First-principles data

compound & system & method & remark & core-level C 1s binding energy (from the vacuum level of the adsorbate-free surface, calibrated to one measured line) [eV] \\
\hline
OH-terminated amorphous SiO2 (4.1 OH nm⁻²) & C atom (in C6H16N2Zr; bonded to 3 H and N; one of 2 alike) of the adsorbed product of the step O-H* + O-Zr(NEtMe)3* → (O)2Zr(NEtMe)2* + HNEtMe (earlier: Zr(NEtMe)4 binds at O-H and loses NEtMe as HNEtMe), adsorption density 0.69 nm⁻² & HSE06 ΔSCF on r²SCAN+rVV10 geometries & its lab check passed, but had no case like this; one small patch, and a learned potential made the glass; the surface is metastable, as it has a lower form; the product may have lower forms & 290.82 \\
hydroxylated (-111) surface of monoclinic HfO2 (2.3 terminal OH/nm², 2.3 bridging OH/nm², 2.3 H2O/nm²) & C atom (bonded to 3 H and C; one of 4 alike) of intact adsorbed Hf(NEtMe)4, adsorption density 0.76 nm⁻² & HSE06 ΔSCF on r²SCAN+rVV10 geometries & its lab check passed, but had no case like this; at best metastable, as a reacted form is lower; a bond of the surface opens & 289.63 \\